{"formula": "Ge DB backed by three O atoms near the Ge(001)/GeO2 interface", "case": "3.7 Å into the amorphous GeO2 from interface 2, total charge 0, reaction: Ge-H + H2O → Ge-OH + H2", "xc": "HSE", "remark": "one path at one site in one model; not checked against measurements", "energy of the initial state relative to the neutral passivated site alone and H2O in the gas [eV]": -0.41, "energy of the transition state relative to the neutral passivated site alone and H2O in the gas [eV]": 1.96}
{"formula": "the reaction Ir(acac)(CO)2(g) + 5/2 H2(g) → Ir(s) + 4 CO(g) + 3 CH4(g)", "case": "acac: acetylacetonate", "xc": "ωB97M(2) with measured sublimation enthalpies", "remark": "the same calculation in ωB97M-V missed its lab check", "reaction enthalpy at 298 K [eV]": 0.53}
{"formula": "amorphous oxide with a metal composition of In:Ga:Zn = 1:1:2", "case": "Zn atom (bonded to 4 O at 1.92 to 2.04 Å), defect-free, melt-quenched sample 1", "xc": "LAK on r²SCAN geometries", "remark": "such values missed their lab check; a learned potential made the glass", "quadrupole coupling C_Q of ⁶⁷Zn [MHz]": -15.6}
{"formula": "MoHCl3⁺ + Cl + 2e⁻ channel in electron ionization of gaseous MoHCl4", "xc": "PBE0-D3(BJ)//ωB97X-D3(BJ)", "remark": "not checked against measurements", "thermochemical threshold energy at 0 K [eV]": 11.25}
{"formula": "reaction Zn(C2H5)2(g) + MoO2Cl2(g) → Mo(s) + ZnCl2(g) + C2H6(g) + 2 CO(g) + 2 H2(g)", "xc": "rev-vdW-DF2", "remark": "this method missed its lab check, putting depositions too far uphill", "electronic reaction energy [eV]": 2.19, "reaction free energy with each gas at 1 bar (200 °C) [eV]": -0.69, "reaction free energy with each gas at 1 bar (300 °C) [eV]": -1.20, "reaction free energy with each gas at 1 bar (400 °C) [eV]": -1.70}
{"formula": "orthorhombic CoSb2", "case": "r2SCAN cell and atomic positions, with b > a > c", "xc": "HSE06 + Boltzmann transport with a constant mean free path", "remark": "the same calculation in r2SCAN missed its lab check; a component's sign depends on the scattering that is assumed; so anisotropic that a polycrystal's value can lie far from the mean", "ordinary weak-field Hall coefficient at 295 K (negative if electron-like) (field along a) [×10⁻¹⁰ m³/C]": 1.71, "ordinary weak-field Hall coefficient at 295 K (negative if electron-like) (field along b) [×10⁻¹⁰ m³/C]": 1.88, "ordinary weak-field Hall coefficient at 295 K (negative if electron-like) (field along c) [×10⁻¹⁰ m³/C]": 23.7, "ordinary weak-field Hall coefficient at 295 K (negative if electron-like) (averaged over directions) [×10⁻¹⁰ m³/C]": 9.11}
{"formula": "CH2CHC on the Mo/Si-terminated (110) surface of tetragonal MoSi2", "xc": "r²SCAN+rVV10//rev-vdW-DF2", "remark": "the same calculation in rev-vdW-DF2 missed its lab check", "formation energy (against CH4(g) and H2(g)) [eV]": 2.73}
{"formula": "the aqueous cleavage of the Ta-O bond of TaO(OH)2-OTaO(OH)2 (a cluster model of Ta2O5) by HO2⁻ (keeping its O-O bond)", "case": "3 further explicit waters, etchant at 1 mol/L, an alternative to the lowest path found, a path on which the metal first binds the new group", "xc": "LC-ωPBE-D3(BJ)/SMD//B3LYP-D4", "remark": "this method missed its lab check; rough, as a constrained structure stands in for a saddle; the metal has fewer neighbors than in many solids, so may react far more easily than its film; the metal may hold too few waters; ωB97M-V's barriers on metals are below measured ones; forms with a further bridge, which can be much lower, were left out", "Gibbs energy barrier at 25 °C (largest rise from the reactants or any minimum reached first) [kJ/mol]": 63.1}
{"formula": "amorphous InGaZnO4", "case": "O atom (bonded to 1 Ga and 2 Zn; 3.12 Å from the defect) at an O vacancy holding one H (charge -1; as H on metal; the missing O was bonded to 2 Ga and 2 Zn; nearest metals Zn at 2.0 Å, Ga at 2.0 Å, Zn at 2.0 Å, Ga at 2.4 Å and Zn at 3.3 Å)", "xc": "LAK on r²SCAN geometries", "remark": "such values missed their lab check; a learned potential made the glass; metals trap two of the electrons, and in HSE06 such forms are almost never as stable as charge +1", "quadrupole coupling C_Q of ¹⁷O [MHz]": -3.21}
{"formula": "free pair of neutral zinc and yttrium atoms", "case": "positive sign corresponds to δ+ on Y, lowest electronic state obtained", "xc": "scalar-relativistic r²SCAN", "dipole moment (0.25 Å apart) [D]": -1.33, "dipole moment (0.3 Å apart) [D]": 2.15, "dipole moment (0.35 Å apart) [D]": 4.32, "dipole moment (0.4 Å apart) [D]": -0.93, "dipole moment (0.45 Å apart) [D]": 3.38, "dipole moment (0.5 Å apart) [D]": 2.65}
{"formula": "aqueous cleavage of the Hf-O bond of Hf(OH)3-OZr(OH)3 (a cluster model of doped or mixed HfO2) by H3PO4", "case": "with 3 extra explicit water molecules and 1 M etchant, route where the new group first attaches to the metal", "xc": "ωB97M-V/SMD//B3LYP-D4", "remark": "this method missed its lab check; includes the metal's uptake of water; the metal may hold too few waters; forms with a further bridge, which can be much lower, were left out", "electronic energy of the reactant complex relative to the separated reactants [kJ/mol]": -147.7, "electronic energy of the first transition state relative to the separated reactants (Hf-O forms) [kJ/mol]": -154.4, "electronic energy of the first intermediate relative to the separated reactants (with the bond whole and a new group other than water on the metal) [kJ/mol]": -216.1, "electronic energy of the second transition state relative to the separated reactants (H transfer) [kJ/mol]": -181.8, "electronic energy of the second intermediate relative to the separated reactants (with the bond whole and a new group other than water on the metal) [kJ/mol]": -213.4, "electronic energy of the third transition state relative to the separated reactants (Hf-O forms) [kJ/mol]": -197.2}
{"formula": "h-BN", "sg": "P63/mmc", "case": "Au on B's site, with the pure elements as reservoirs", "xc": "rev-vdW-DF2 with HSE06 band edges", "remark": "not converged with the cell's size; not checked against measurements", "formation energy with Fermi level in mid gap [eV]": 9.95, "most stable charge with Fermi level in mid gap [e]": 0.00}
{"formula": "parallel-stacked heterobilayer of CdBr2 on InSe sliding from the AbbA BcA to the AbbA CaB configuration", "case": "stacking order: bottom → top, anions: uppercase, in-plane lattices: strained to match", "xc": "DFT-LDA", "remark": "not checked against measurements", "lattice constant [Å]": 3.930, "change in the electrostatic potential step (vacuum above minus below) [mV]": 23.7, "switchable 2D polarization (half the magnitude of the change in the vertical dipole per area) [pC/m]": 0.105, "sliding barrier (out of AbbA BcA stacking) [meV per unit cell]": 15.99, "sliding barrier per area (out of AbbA BcA stacking) [meV/Å²]": 1.196, "sliding barrier (out of AbbA CaB stacking) [meV per unit cell]": 15.36}
{"formula": "aqueous cleavage of the Zn-O bond of Zn(OH)(H2O)2-OIn(OH)2(H2O) (a cluster model of an oxide of In, Ga, Zn or Sn, such as IGZO or ITO) by F⁻", "case": "with 3 extra explicit water molecules and 1 M etchant, route where the new group first attaches to the metal", "xc": "ωB97M-V/C-PCM//B3LYP-D4", "remark": "this method missed its lab check; the metal has fewer neighbors than in many solids, so may react far more easily than its film; the metal may hold too few waters; ωB97M-V's barriers on metals are below measured ones; forms with a further bridge, which can be much lower, were left out", "Gibbs energy barrier at 25 °C (largest rise from the reactants or any minimum reached first) [kJ/mol]": 47.8, "log10 of the Eyring rate per bond in s⁻¹ (25 °C, 1 mol/L of etchant)": 4.4}
{"formula": "nitrogen vacancy near the SiO2/GaN(1-100) interface", "case": "0.6 Å into the GaN from interface 2, at a site bonded to 3 Ga + 1 Si, Fermi level at the VBM of GaN, against N2 molecules", "xc": "r²SCAN", "remark": "one site in one model; not checked against measurements", "formation energy (charge -1) [eV]": 6.47}
{"formula": "amorphous HfO2 with 6.7 OH per nm²", "case": "HfCl4 adsorbed, 1.19 nm² cell, gas at 10 Pa", "xc": "transition-state theory on HSE06-D3(BJ)//r²SCAN+rVV10", "remark": "not checked against measurements; one patch of a glass that a learned potential made", "log10 of the equilibrium fractional coverage by the intact molecule, ignoring reactions (250 °C)": 0.0}
{"formula": "H3O⁺-mediated Si–O bond hydrolysis in Si(OH)3–OSiH3 (SiO2 cluster model) in aqueous solution", "case": "no further explicit waters, etchant at 1 mol/L, associative path", "xc": "DLPNO-CCSD(T)/CBS//B3LYP-D4 plus ωB97M-V/SMD solvation", "remark": "this method missed its lab check; the change with temperature is unreliable; with so few waters the separated reactants lie too high, so the etchant seems too reactive", "log10 of the Eyring rate per bond in s⁻¹ (80 °C, 1 mol/L of etchant)": 0.1, "log10 of the Eyring rate per bond in s⁻¹ (160 °C, 1 mol/L of etchant)": 1.5}
{"formula": "gas-phase reaction Ga(vinyl)3 → GaH(vinyl)2 + C2H2", "xc": "CCSD(T)//PBE0-D3(BJ)", "remark": "not checked against measurements", "reaction enthalpy at 298 K [kJ/mol]": 165.9}
{"formula": "an isolated pair of neutral Br and Te atoms", "case": "lowest electronic state found, classical scattering by the repulsive part of the potential, by centre-of-mass energy", "xc": "scalar-relativistic Hartree-Fock", "remark": "not checked against measurements", "momentum-transfer cross section (at 100 eV) [Å²]": 5.32, "momentum-transfer cross section (at 300 eV) [Å²]": 3.27, "momentum-transfer cross section (at 1000 eV) [Å²]": 1.80, "momentum-transfer cross section (at 3000 eV) [Å²]": 0.937}
{"formula": "binding of HO2⁻ to [Ni(HO2)(H2O)5]⁺ in water to form [Ni(HO2)2(H2O)4] and H2O", "case": "ligand, in any protonation state: peroxide", "xc": "ωB97M-V/SMD//B3LYP-D4 with 12 explicit outer waters", "remark": "this method missed its lab check; the method's mean absolute error on like measurements is 1.8 log units", "log10 of the binding constant at 25 °C": 2.2, "standard Gibbs energy of reaction at 25 °C [kJ/mol]": -12.4}
{"formula": "Cu", "sg": "Fm-3m", "case": "cleavage through a sheet of Re on Cu sites in the (111) plane, 4.52 Re per nm² or 1 per 4 primitive cells of the plane, neutral cell, cut between atomic planes 2.06 Å apart, with Re in the crystal before cleaving", "xc": "r²SCAN", "Bader charge of Re [e]": -0.03, "shortest Re-Cu distance [Å]": 2.527, "expansion normal to the sheet [Å]": 0.11}
{"formula": "hydroxylated alpha-Al2O3 (0001) carrying 15.3 × 10¹⁴ bridging OH/cm²", "case": "cell's unreacted O-H bonds (16, held in place) around the step O-H* + SiMe3(NMe2) → O-SiMe3* + HNMe2, 1.4 nm² supercell", "xc": "PBEsol Born charges", "remark": "not checked against measurements; the product may have lower forms; rough, from few k-points", "summed infrared intensity of their stretches (after the step, field normal to the surface) [km/mol]": 84}
{"formula": "Zr", "sg": "P63/mmc, #194", "case": "shear displacement of 1/3[-12-10] across the (10-11) slip plane", "xc": "LDA on r²SCAN geometries", "remark": "not checked against measurements", "unstable stacking fault energy (also relaxed sideways) [mJ/m²]": 570}
{"formula": "RuAl(110) (clean surface)", "case": "surface Ru atom (bonded to 6 Al and 4 Ru, and to Cl of the adsorbate; 0.1 Å above the adsorbate-free surface's top heavy atom; one of 2 alike) beside intact adsorbed SiMeCl3, surface coverage 1.00 nm⁻²", "xc": "RPBE ΔSCF on r²SCAN+rVV10 geometries", "remark": "its lab check passed, but had no case like this; at best metastable, as a reacted form is lower", "core-level Ru 3d5/2 binding-energy shift (relative to the substrate's own line) [eV]": -0.01}
{"formula": "clean m-ZrO2(-111)", "case": "F atom (in F5W; bonded to W, and to Zr of the surface; F-W 2.08 Å, F-surface Zr 2.14 Å) of reacted WF6 (split into F5W (on O and Zr) and F (on Zr)), surface coverage 0.75 nm⁻²", "xc": "HSE06 ΔSCF on r²SCAN+rVV10 geometries", "remark": "its lab check passed, but had no case like this; other products may be lower", "core-level F 1s binding energy (from the vacuum level of the adsorbate-free surface, calibrated to one measured line) [eV]": 689.99}
{"formula": "polar orthorhombic (Pca2_1) Hf0.5Zr0.5O2, La on 6.25% of cation sites, Ti on 3.12% of cation sites, compensating O vacancies on 1.56% of O sites", "case": "zero stress, single Zr15Hf14La2TiO63 SQS, homogeneous polarization switching via Pbcm, O ions crossing the cation planes", "xc": "r²SCAN", "remark": "the same calculation in r2SCAN+rVV10 missed its lab check; real films switch at far lower fields", "intrinsic coercive field from the path's steepest slope (forward) [MV/cm]": 15.3, "intrinsic coercive field from the path's steepest slope (backward) [MV/cm]": 15.2}
{"formula": "diamond cubic Si", "case": "Ge–vacancy pair, charge +1, spin 1/2, about Cs symmetry, nucleus: Si with 4 Si at 2.36 Å, 5.92 Å from the atom with the most spin", "xc": "PBEsol on HSE06 geometries", "remark": "sensitive to the k-mesh; the isotropic part lacks core polarization", "isotropic ²⁹Si hyperfine coupling a [MHz]": -13.3, "axial ²⁹Si hyperfine coupling b (A∥ = a + 2b) [MHz]": -2.12}
{"formula": "ordered Hf0.5Zr0.5O2", "sg": "Pc, #7", "case": "C atom occupying an O lattice site, polar orthorhombic phase, Hf and Zr in alternate (001) planes, charge +1, spin 1/2, on the O site with 2 Hf and 2 Zr at a mean 2.19 Å, about C1 symmetry, nucleus: Zr with 7 O at 2.04 to 2.27 Å, 4.52 Å from the atom with the most spin", "xc": "PBEsol on HSE06 geometries", "remark": "this charge is never the stable one; the isotropic part is numerically unsure by about 3 MHz; the isotropic part lacks core polarization", "isotropic ⁹¹Zr hyperfine coupling a [MHz]": -8.22}
{"formula": "4H-SiC", "case": "Cl atom occupying a C lattice site, 4H phase, S = 1/2 center at the C h site, net charge 0 e, local symmetry close to Cs", "xc": "r²SCAN on HSE06 geometries", "net spin on all the C atoms [electrons]": 0.31, "net spin on all the Cl atoms [electrons]": 0.02, "net spin on all the Si atoms [electrons]": 0.67}
{"formula": "abstraction reaction WF6 + CH3 → WF5 + CH3F in the gas phase", "xc": "PBE0-D3(BJ)//ωB97X-D3(BJ)", "remark": "the same calculation in ωB97M-V missed its lab check on activation energies; strong spin-orbit coupling is left out", "activation enthalpy at 298 K (from separated reactants, doublet path) [kJ/mol]": 55.4}
{"formula": "amorphous oxide with a metal composition of In:Ga:Zn = 2:2:1", "case": "O atom (bonded to 2 In and 1 Ga; 1.73 Å from the defect) at interstitial H (charge +1; as a hydroxyl; nearest metals Ga at 2.2 Å, Ga at 2.5 Å, Ga at 2.7 Å, In at 2.8 Å and Ga at 3.3 Å)", "xc": "LAK on r²SCAN geometries", "remark": "such values missed their lab check; a learned potential made the glass", "quadrupole coupling C_Q of ¹⁷O [MHz]": 3.43}
{"formula": "β-Ga2O3:Nb (C2/m, [Nb] = 9.5×10²⁰ cm⁻³, on 2.5% of Ga sites)", "case": "periodic supercell, dopant charge state q = 0, site next to 6 O, undoped r2SCAN cell parameters, site point group m, SOC not included", "xc": "r²SCAN", "remark": "the same calculation in HSE06 missed its lab check; the band is ill-defined, so it's taken as rigid; dopant states pin the Fermi level, so the carrier count is an estimate", "Fermi level above the valence band edge [eV]": 3.813, "rise of the absorption edge [eV]": 0.855}